Calculated properties

B3LYP-D4/C-PCM with 12 explicit outer waters run on [B(C2H4NO2)(OH)2](aq), tetrahedral, singlet, ligand bound by 1 amine N and 1 carboxyl O; ligand, in any protonation state: glycinate finished: mean bond length from B to the ligand's carboxyl O = 1.521 Å, mean bond length from B to the ligand's amine N = 1.616 Å, mean bond length from B to hydroxide = 1.435 Å, number of hydrogen bonds donated to the outer waters = 3, number of hydrogen bonds accepted from the outer waters = 5